Simulation summary

We ran rev-vdW-DF2 on La2PdGe2 (C2/m) (remark: doubtful: it includes the strain energy of another functional's geometry) and found that its ΔHf is -0.9 eV atom⁻¹.
When a neutral He interstitial in Cs2PtP2 (Cmcm) (30-atom cell, from the pure elements) is calculated with HSE06 (remark: doubtful: it includes the strain energy of another functional's geometry), the E_f is 0.4 eV.
We ran HSE06 on the (100) surface of ScCoC2 (P4/nmm) (8.3 Å film) (remark: doubtful: it includes the strain energy of another functional's geometry) and found that its surface energy σ is 2.3 J/m^2.
When the (110) surface of WPtNi (I4mm) (9.6 Å film) is calculated with vdW-DF3-opt2, the electronic density of states near the Fermi level (within about 0.2 eV) is 0.927 states/eV per atom.
We ran r²SCAN+D3(BJ)-ATM on rhombohedral Ba2Sr2Ca3 (R-3m) and found that its electronic density of states near the Fermi level (within about 0.4 eV) is 1.377 states/eV per atom.
When a (101)-oriented tetragonal AgBiOSe surface (P4/nmm) (11.0-Å-thick slab) is calculated with N12, the E_vac − E_CBM is 4.3 eV.
We ran r²SCAN on a substitutional Sb impurity at the Zn site (Sb(Zn)) (next to 1 Se and 3 Te) in trigonal MgZn3Se2Te2 (P3m1) (1 out of 12) and found that its substitution energy is 3.0 eV.
We ran r²SCAN on orthorhombic Al3N2P (Cmc21) and found that its bulk modulus K is 158 GPa.